Computed values

Calculations on the (010) surface of Li3SbNi2O6 (C2/m) (8.9 Å film) with LDA+U yield a maximum spin magnetic moment on a single atom of 1.689 Bohr magnetons.
Calculations on the (11-20) facet of Al2In2BAs5 (R3m, no. 160) (8.0 Å film) with DFT (PBEsol) yield an ionization potential (IP) of 5.04 eV.
With r²SCAN+D3(BJ)-ATM, we obtain for the (100) facet of GaPdRuZr (I-4m2, no. 119) (8.4 Å film) a specific surface energy of 2.15 J/m^2.
With HSE06 hybrid DFT, we obtain for a neutral Sc vacancy (V(Sc)) (site 2 of 3) in BiSc5Se4 (Immm, no. 71) (30-atom cell, from the pure elements) (remark: doubtful: it includes the strain energy of another functional's geometry) a formation energy E_f of 0.43 eV.
Calculations on the (110) facet of Nb2Hf2CN3 (P2/m, no. 10) (5.3 Å film) with DFT (PBEsol) yield a workfunction of 3.71 eV.
Calculations on a neutral Ge-on-Sn antisite (Ge(Sn)) (site 3 of 3) in SnGeTe2 (C2, no. 5) (36-atom cell, from the pure elements) with SevenNet-0 (machine-learned potential) yield a formation energy E_f of 0.40 eV.
Calculations on MoGa3 (P42/mnm) with r²SCANh yield a calculated largest gap near E_F of 0.629 eV and a calculated energy separation between the highest filled and lowest empty states of 0.629 eV.
With PET-MAD-S 1.6 (machine-learned potential), we obtain for the (10-10) facet of Al5CuY3 (P-62m, no. 189) (12.0 Å film) a specific surface energy of 1.44 J/m^2.
With r2SCAN meta-GGA, we obtain for Ti4Pd2SiGe3 (Amm2) a mass per unit volume of 6.983 g/cm^3, a mean nearest-neighbour distance of 2.490 Å, a lattice constant a of 3.780 Å, a cell parameter along the b axis of 9.030 Å, a length of lattice vector c of 9.060 Å and an average distance from Si to its 9 nearest neighbors of 2.576 Å.
With DFT-LDA, we obtain for a sheet of NbTeI3 (P2/c) (1 layer) an ionization potential (IP) of 5.25 eV.
Calculations on the (110) facet of Ga4Rh5Ti (P4/mmm, no. 123) (4.2 Å film) with HSE12s yield a DOS within ~0.2 eV of E_F of 0.493 states/eV per atom.
With r2SCAN meta-GGA, we obtain for the (110) facet of AgUCsSe3 (Cmcm, no. 63) (8.1 Å film) an electron affinity (EA) of 3.76 eV.